First-principles data

TiAgAl6 (space group No. 123)
functional: r²SCAN
near-Fermi-level density of states (DOS, window half-width ≈ 0.2 eV): 0.547 states/eV per atom

Zn7S6Se (space group R3m)
functional: Stillinger-Weber (force field)
remark: without LO-TO splitting
highest-frequency Γ mode without LO–TO splitting: 469 cm^-1

SrCa5O6 (space group No. 12)
functional: PBEsol
average volume per atom: 14 Å³ per atom

SnSi6C2Ge5 (space group No. 160)
functional: MACE-MPA-0 (machine-learned potential)
average volume per atom: 19 Å³ per atom

BaPb2F6 (space group No. 71)
functional: r²SCAN
enthalpy of formation: -3.1 eV/atom

vanadium(II) sulfide (space group No. 8)
functional: r2SCAN+rVV10
theoretical band gap: 0.0 eV

Y2CuAgSn (space group No. 38), under an applied pressure of 2 GPa
functional: r2SCAN+SOC
average volume per atom: 22 Å³ per atom

In2PSb (space group No. 160)
functional: HSE06
modulus of rigidity (Hill average): 27.51 GPa
VRH Young's modulus: 70.43 GPa
elastic stiffness constant C11: 93.74 GPa
elastic stiffness constant C12: 34.17 GPa
elastic stiffness constant C13: 29.91 GPa
elastic stiffness constant C33: 105.7 GPa

NaIrS2 (space group No. 194)
functional: v2-sregTM
theoretical minimum vertical band gap: 1.096 eV

tungsten monophosphide (space group No. 109)
functional: LDA
near-Fermi-level density of states (DOS, window half-width ≈ 0.2 eV): 0.543 states/eV per atom
avg. Fermi velocity vF: 4.686 10⁵ m/s

Cd2Zn3S2Se3 (space group No. 44), -2.25% strain along the [010] axis, no transverse cell relaxation
functional: HSE06
theoretical band gap: 2.1 eV

Pt4Pd3Si (space group No. 139)
functional: BEEF-vdW
average volume per atom: 15 Å³ per atom

BaCuGa (space group No. 187)
functional: HSE06
enthalpy of formation: -0.2 eV/atom

elpasolite Cs2KAlF6 (space group Fm-3m)
functional: HSE06
ρ_calc: 4.139 g/cm3
mean nearest-neighbour distance: 2.183 Å
unit-cell parameter a: 8.944 Å
average distance from the Al site to its 6 nearest neighbors: 1.830 Å

PtGeS (space group No. 198)
functional: PBEsol
highest Γ-point phonon frequency of the simulation cell: 348.4 cm^-1
Poisson's ratio (Voigt–Reuss–Hill average): 0.268
polycrystalline P-wave velocity: 5.193 km/s
transverse wave speed cT in a polycrystalline solid: 2.925 km/s
elastic Debye temperature θD: 378.5 K

Cs2AuCl (space group No. 160)
functional: HSE06
enthalpy of formation: -1.1 eV/atom

L12 FePt3 (space group Pm-3m)
functional: PET-OMat-S (machine-learned potential)
remark: not the ground state
lowest q = 0 optical phonon frequency ν_opt (minus sign if imaginary): 104.3 cm^-1

chalcopyrite silver thioaluminate (space group No. 122)
functional: r²SCAN
unit-cell parameter a: 5.730 Å
unit cell dimension c: 10.35 Å
ρ_calc: 3.891 g/cm3
mean nearest-neighbour distance: 2.336 Å
shortest S–X distance (X in the first shell): 2.259 Å
maximum first-shell S–neighbour separation r_max: 2.566 Å
observed: a = 5.707, c = 10.28 Å (chalcopyrite, 298 K), density = 3.94 g/cm³ (chalcopyrite)

iridium monoboride (space group No. 194)
functional: rev-vdW-DF2
lowest q = 0 optical phonon frequency ν_opt (minus sign if imaginary): 159.0 cm^-1

L12 Fe3Pt (space group No. 221), (110) in-plane biaxial strain of +2.4%
functional: LDA (VWN)
magnetization M: 2.1 μB per atom
observed: unstrained Fe3Pt (Cu3Au (L1_2) type, ordered, Pm-3m): saturation moment per atom = 2.2 μB (extrapolated to 0 K, magnetization)

Mg2Cd3S2Te3 (space group No. 44)
functional: PET-MAD-S 1.6+D3(BJ) (machine-learned potential)
K0: 46 GPa

trimagnesium dinitride (space group No. 167)
functional: MACE-MPA-0+D3(BJ) (machine-learned potential)
enthalpy of formation: -0.9 eV/atom
observed: Mg3N2 (Ia-3): formation enthalpy = -461.8 kJ/mol (298 K)

lutetium orthoniobate (space group No. 36)
functional: rMS-RPBEl
average volume per atom: 14 Å³ per atom

SrZnSi (space group P63/mmc), on the lattice of BaZnSi
functional: PBEsol
remark: without LO-TO splitting
highest-frequency Γ mode without LO–TO splitting: 253 cm^-1

PtS2 (space group P63mc), +0.8% biaxial strain in the (0001) plane
functional: rev-vdW-DF2
strain energy: 1.450 meV per atom
average in-plane stress (tensile positive): 1.633 GPa

TiAuAl2 (space group P4/mmm)
functional: r²SCAN
remark: without LO-TO splitting
highest-frequency Γ mode without LO–TO splitting: 355 cm^-1

Ti3Cu2Zn (space group No. 123), in the Sc3Cu2Zn lattice
functional: r²SCAN
mean nearest-neighbour distance: 2.811 Å
mean distance between the Ti site and its first-shell neighbors: 2.985 Å

LaPd2Ga3 (space group No. 191)
functional: OFR2
near-Fermi-level density of states (DOS, window half-width ≈ 0.2 eV): 0.394 states/eV per atom

HfNi5 (space group Cmmm)
functional: r²SCAN
lowest q = 0 optical phonon frequency ν_opt (minus sign if imaginary): 128.8 cm^-1

GaAlIn2N4 (space group No. 7)
functional: r²SCAN
average distance from Al to its 4 nearest neighbors: 1.894 Å
average distance from In to its 4 nearest neighbors: 2.163 Å

La2Ag2O5 (space group No. 12), (100) in-plane biaxial strain of -1.5%
functional: r²SCAN
remark: doubtful
strain energy: 4.706 meV per atom

Ga4BAs5 (space group No. 119), +1% uniaxial strain parallel to [100]
functional: r²SCAN
average volume per atom: 21 Å³ per atom